crystal & space group & case & method & WF [eV] \\
\hline
Pd4Se (0 0 1) surface & P-42_1c, tetragonal & slab thickness = 5.6 Å & r2SCAN meta-GGA & 4.99 \\